When atomic O adsorbed on Mo(110) precovered with 1.1 PhEt per nm² (1.75 nm² cell, PhEt: ethylbenzene) is calculated with rev-vdW-DF2, the smallest bond length between O of the adsorbate and Mo of the surface is 2.05 Å.
We ran rev-vdW-DF2 on acetone adsorbed on bare β-Mo2N(001) (coverage 0.69 per nm², intact) (remark: the surface is metastable, as it has a lower form) and found that its shortest O_ads–Mo_surf bond distance is 2.14 Å.